DFT (PBE) predicts that Pd3Cu3Sn2 (R-3m) (at 4 GPa) has a density of states within about 0.2 eV of the Fermi level of 0.307 states/eV per atom.